compound, case, functional, remark, smallest bonded O–Zn distance [Å], max. O-Zn bond distance [Å], distance from surface O to the bonded Sn atom of the adsorbate [Å]
hydroxylated (0001) surface of wurtzite ZnO with 5.6 bridging OH groups per nm², "surface O atom (bonded to 3 Zn, and to Sn of the adsorbate; level with the adsorbate-free surface's top heavy atom) beside the adsorbed product of the step O-H* + SnMe4 → O-SnMe3* + CH4, coverage 0.92 per nm²", r2SCAN+rVV10, the slab has an unscreened polarization field; the product may have lower forms, 2.11, 2.21, 1.97